First-principles data

Substitutional S on the O site (S$_\text{O}$) in cubic Ni$_{3}$Sb$_{4}$O$_{6}$F$_{6}$ in I-43m (1 in 12) was studied in PBEsol (remark: not the ground state), where its net spin moment of the cell equals 12 μB and its largest spin moment on one atom equals 1.671 μB.
Within r2SCAN, a neutral Ti vacancy in ZnTiN2 in I-42d (40-atom cell) is found to have a net spin moment of the cell of 4 μB and a largest spin moment on one atom of 0.641 μB.
Within r²SCAN+D3(BJ)-ATM, F substituting for O in Sr3CaIrO6 in R-3c (1 in 24) is found to have a net spin moment of the cell of 3 μB and a largest spin moment on one atom of 0.507 μB.
Within vdW-DF2, a neutral Cu-site vacancy (V$_\text{Cu}$) in a sheet of Cu$_{2}$SnCl$_{6}$ (36-atom cell) is found to have a net spin moment of the cell of 1 μB and a largest spin moment on one atom of 0.193 μB.
A Bi atom occupying a Se lattice site (site 1 of 3) in lanthanum copper tin selenide (La3CuSnSe7) in P63, no. 173 (site fraction 1/14) was studied in PBEsol, where its net spin moment of the cell equals 0.999 μB and its largest spin moment on one atom equals 0.266 μB.
Zn substituting for Ni in hcp Ni in P63/mmc (1 in 36) was studied in r2SCAN (remark: doubtful), where its net spin moment of the cell equals 22.65 μB.
Substitutional Si on the O site (Si$_\text{O}$) in cubic perovskite barium zirconium oxide (4.17% Si) was studied in r2SCAN, where its net spin moment of the cell equals 2 μB.
Substitutional Si on the As site (Si$_\text{As}$) (site 4 of 4) in rhombohedral In$_{6}$GaP$_{3}$As$_{4}$ in R3m (1 in 16) was studied in LDA (remark: doubtful: the moment doesn't fit the electron count, so bands are partly filled on this k-mesh), where its net spin moment of the cell equals 0.629 μB and its largest spin moment on one atom equals 0.176 μB.
Within HLE17, substitutional H on the O site (H$_\text{O}$) in rutile-type silicon(IV) oxide (6.25% H) is found to have a net spin moment of the cell of 1 μB and a largest spin moment on one atom of 0.238 μB.
Within r2SCAN, a neutral Na vacancy in NaC2O2 in P21/c (40-atom cell) is found to have a net spin moment of the cell of 1 μB and a largest spin moment on one atom of 0.061 μB.
Within PBEsol+D3(BJ), substitutional As on the S site (As$_\text{S}$) (5-fold site) in orthorhombic LaAuS$_{2}$ in Pbcm (1 in 16) (remark: doubtful) is found to have a net spin moment of the cell of 0.340 μB and a largest spin moment on one atom of 0.096 μB.
Within PBEsol, substitutional Zn on the Al site (Zn$_\text{Al}$) in a sheet of aluminium trichloride (1 in 8) is found to have a net spin moment of the cell of 1 μB and a largest spin moment on one atom of 0.088 μB.
I substituting for Te in NiIn2Te4 in I-4 (1 in 20) was studied in HSEsol, where its net spin moment of the cell equals 9 μB and its largest spin moment on one atom equals 1.444 μB.
Substitutional Al on the Ge site (Al$_\text{Ge}$) (site 2 of 2) in monoclinic ordered GeSb$_{2}$S$_{1.5}$Te$_{2.5}$ in Cm (1 in 6) was studied in r2SCAN (remark: doubtful: the moment doesn't fit the electron count, so bands are partly filled on this k-mesh), where its net spin moment of the cell equals 0.778 μB and its largest spin moment on one atom equals 0.147 μB.
Within PBEsol, substitutional Zn on the Ta site (Zn$_\text{Ta}$) in cubic potassium metatantalate (1 in 8) is found to have a net spin moment of the cell of 3 μB and a largest spin moment on one atom of 0.272 μB.
Within r2SCAN, substitutional vanadium on the Si site in 3C-carborundum (3.7% V) is found to have a net spin moment of the cell of 1 μB and a largest spin moment on one atom of 0.831 μB.